DFT results

Compound; Symmetry; System; Method; Ionization potential (IP) [eV]
scandium orthoaluminate; P63/mmc, No. 194; (10-10) slab; r2SCAN; 5.81